BaBiO<sub>2</sub>I in No. 63 | vdW-DF3-opt2 | total magnetic moment per atom: 0.00 μB per atom
YThRu2 in Pm-3m | r2SCAN+rVV10 | total magnetic moment per atom: 0.00 μB per atom
CsAuH<sub>2</sub> in No. 123 | DFT (r2SCAN) | total magnetic moment per atom: 0.00 μB per atom
Ag<sub>2</sub>CdCl<sub>4</sub> in No. 227 | r2SCAN+rVV10 | total magnetic moment per atom: 0.00 μB per atom
Th2PaSbO5 in P4/nmm | r2SCAN+rVV10 (remark: the magnetic order is undecided) | total magnetic moment per atom: 0.00 μB per atom
CaMgCl4 in P2/m | r2SCAN+rVV10 | total magnetic moment per atom: 0.00 μB per atom
RhGeP in P21/c | DFT (r2SCAN) | total magnetic moment per atom: 0.00 μB per atom
Cs<sub>2</sub>Na<sub>3</sub>GdO<sub>4</sub> in No. 72 | DFT (r2SCAN) (remark: the magnetic order is undecided) | total magnetic moment per atom: 0.70 μB per atom
NbS<sub>2</sub>Cl<sub>2</sub> in No. 12 | HSE06+D3 | total magnetic moment per atom: 0.00 μB per atom
LaCo<sub>2</sub>B<sub>2</sub>C in No. 139 | DFT (r2SCAN) | total magnetic moment per atom: 0.00 μB per atom
Be3N2 in P63/mmc | DFT (r2SCAN) | total magnetic moment per atom: 0.00 μB per atom
BaCu<sub>2</sub>Ga in No. 166 | DFT (PBE) | total magnetic moment per atom: 0.00 μB per atom
PrRhGe<sub>3</sub> in No. 107 | DFT (r2SCAN) (remark: 4f moments left out) | total magnetic moment per atom: 0.00 μB per atom
AlTeI in No. 58 | r2SCAN+rVV10 | total magnetic moment per atom: 0.00 μB per atom
spinel MgRh<sub>2</sub>O<sub>4</sub> | DFT (r2SCAN) | total magnetic moment per atom: 0.00 μB per atom
LiIn<sub>2</sub>S<sub>3</sub>I in No. 8 | r2SCAN+rVV10 | total magnetic moment per atom: 0.00 μB per atom